adsorbed (CH₃)₂NNH₂ on Rh(111) with preadsorbed NH at 7.9 per nm², in-plane cell area 1.01 nm² | r2SCAN+rVV10//rev-vdW-DF2 (remark: the same calculation in rev-vdW-DF2 missed its lab check on clean surfaces; the slab's lower magnetic state isn't used) | adsorption energy (negative if bound): -0.75 eV
pyrrole adsorbed on bare Si(100), with buckled dimers (p(2×2)), coverage 0.85 × 10¹⁴ cm⁻², molecular state | RPBE-D3//r2SCAN+rVV10 (remark: the same calculation in r2SCAN+rVV10 missed its lab check) | adsorption energy (negative if bound): -1.11 eV
benzotriazole adsorbed on bare W(110), coverage 0.88 × 10¹⁴ cm⁻², molecular state | r2SCAN+rVV10 (remark: this method missed its lab check) | adsorption energy (negative if bound): -4.29 eV
HF on the bare nickel (100) surface, coverage 1.04 × 10¹⁴ cm⁻², molecular state | RPBE (remark: the same calculation in r2SCAN+rVV10 missed its lab check) | adsorption energy (negative if bound): -0.08 eV
NH₃/TiO₂-terminated tetragonal SrTiO₃(001) (clean), coverage 0.83 × 10¹⁴ cm⁻², molecular state | rev-vdW-DF2//r2SCAN+rVV10 (remark: the real surface's reconstruction is left out) | adsorption energy (negative if bound): -1.11 eV
adsorbed CHF₃ on a bare β-Si₃N₄ (0001) surface, coverage 0.67 × 10¹⁴ cm⁻², molecular state | HSE06-D3//r2SCAN+rVV10 (remark: not checked against measurements; the surface is metastable, as it has a lower form; at best metastable, as a reacted form is lower in r2SCAN+rVV10) | adsorption energy (negative if bound): -0.77 eV
SiH3N(C(CH3)(NCH3))(CH3) adsorbed on Si-terminated IrSi(011) (axes b < a < c) | RPBE//rev-vdW-DF2 (remark: the same calculation in rev-vdW-DF2 missed its lab check; some starts fell apart, so it may be short-lived) | adsorption energy (negative if bound): -0.25 eV | formation energy (against CH4(g), NH3(g), SiH4(g) and H2(g)): 5.02 eV
HCl adsorbed on amorphous SiO2 with 2.1 OSiMe3 and 2.1 OH per nm², coverage 0.69 per nm², intact | HSE06-D3//r2SCAN+rVV10 (remark: not checked against measurements; one small patch, and a learned potential made the glass; the surface is metastable, as it has a lower form) | adsorption energy (negative if bound): -0.43 eV
Hf(NMe2)4 adsorbed on Ge(100)-(2×1), with one H on each dimer atom, coverage 0.78 × 10¹⁴ cm⁻², molecular state | ωB97M-V//r2SCAN+rVV10 (remark: not checked against measurements) | adsorption energy (negative if bound): -0.81 eV
SiH2(NMe2)2 adsorbed on hydroxylated α-Al2O3(0001), with 15.3 bridging OH per nm², coverage 0.73 per nm², intact | rev-vdW-DF2//r2SCAN+rVV10 (remark: not checked against measurements) | adsorption energy (negative if bound): -0.61 eV
atomic O adsorbed on hydroxylated monoclinic ZrO₂(1̄11), with 4.5 bridging OH per nm², adsorbate surface density 0.75 × 10¹⁸ m⁻² | ωB97M-V//r2SCAN+rVV10 (remark: not checked against measurements; a bond of the surface opens) | adsorption energy (negative if bound): -2.52 eV | adsorption energy (against half a free O2 molecule): 0.16 eV
adsorbed NbCl₅ on Si-terminated NbSi₂(101̄2) | optB88-vdW//rev-vdW-DF2 (remark: the same calculation in rev-vdW-DF2 missed its lab check) | adsorption energy (negative if bound): -2.44 eV | formation energy (against Nb(s), HCl(g) and H2(g)): -6.31 eV